a-SiO₂ (4.1 OH/nm²), O atom (bonded to C and Hf; accepting an H bond from O; one of 4 alike) of intact adsorbed Hf(OiPr)4, coverage 0.34 per nm² / r2SCAN ΔSCF on r2SCAN+rVV10 geometries (remark: not checked against measurements; one small patch, and a learned potential made the glass; the surface is metastable, as it has a lower form; at best metastable, as a reacted form is lower) / core-level O 1s binding-energy shift (relative to O bonded to C and Hf in gaseous Hf(OiPr)4) -0.06 eV / initial-state part of the O 1s shift (relative to O bonded to C and Hf in gaseous Hf(OiPr)4) 0.48 eV / final-state (screening) part of the O 1s shift (relative to O bonded to C and Hf in gaseous Hf(OiPr)4) -0.54 eV
amorphous phase of In-Ga-Zn-O with 1:3:6 cation stoichiometry, O atom (neighbours Zn at 1.97 Å (which has 4 O), Zn at 2.04 Å (4 O), In at 2.09 Å (5 O), In at 2.33 Å (6 O); 2.45 Å from the defect) at an O vacancy (charge 0; the missing O was bonded to 1 Ga and 3 Zn; nearest metals Ga at 1.4 Å, Zn at 1.7 Å, Zn at 1.8 Å, Zn at 2.5 Å and Zn at 3.5 Å) / LAK ΔSCF on r2SCAN geometries (remark: not checked against measurements; a learned potential made the glass) / O 1s XPS binding energy shift vs. the mean over O atoms in the defect-free film -0.04 eV